Simulation summary

Within DFT-r2SCAN, a neutral Ge vacancy (4-fold site) in γ-Ge3N4 in Fd-3m (28-atom cell, Ge-rich) is found to have a defect formation enthalpy ΔH_f of 8.51 eV.
A neutral germanium monovacancy (V_Ge) (site 5 of 6) in monoclinic Ge6Si in C2/m (42-atom supercell) was studied in DFT-PBEsol, where its maximum atom-resolved spin moment equals 0.008 μ_B.
Within DFT-PBE, monoclinic ordered Ta0.25Nb0.75P in Pm is found to have a density of states N(E) averaged over approximately E_F ± 0.4 eV of 0.624 states/eV per atom.
trigonal TiMoSe2Te2 in P3m1 was studied in rev-vdW-DF2, where its a-axis lattice constant equals 3.495 angstrom and its unit cell dimension c equals 13.37 angstrom.